Calculated properties

According to r2SCAN meta-GGA, interstitial C atom at the boundary between fcc Cu grains meeting on (1 -4 1)/(-11 -4 5), asymmetric Σ27, 35.4° (site ranked 10 of 65 by stability with a machine-learned interatomic potential (1 = most stable), 1.23 solute atoms/nm²) (remark: not checked against measurements) has a solute energy relative to that at its most favourable site in bulk Cu (negative values indicate a segregation tendency) of -0.79 eV.